First-principles data

- zinc manganese selenide ZnMn2Se4 (Fd-3m, no. 227): r2SCANh formation energy from the elements -0.80 eV per atom
- Y3RuGa3 (Cmcm): r²SCAN formation energy from the elements -0.67 eV per atom
- yttrium aluminum chromium oxide Y7Al24CrO48 (C2, no. 5): HSEsol formation energy from the elements -3.31 eV per atom
- InAl31Ge16Te16 (P2, no. 3): HSEsol formation energy from the elements -0.26 eV per atom